[r²SCAN+rVV10] RuTeS (Pca2₁): calculated density = 7.86 g/cc, ΔE vs. competing phases = 76 meV atom⁻¹, E_coh per atom = 4.59 eV/atom
[r²SCAN+rVV10] MgSc₂ZrSe₆ (C2), no spin: calculated density = 4.72 g/cc, E_coh per atom = 4.94 eV/atom
[DFT-r2SCAN] Zr16N15 (Im-3m): calculated density = 7.19 g/cc, E_coh per atom = 7.14 eV/atom, total DOS at the Fermi energy = 0.356 per eV per atom
[DFT-r2SCAN] AlHfVO₆ (P2/c): calculated density = 6.51 g/cc, ΔE vs. competing phases = 65 meV atom⁻¹, E_coh per atom = 6.63 eV/atom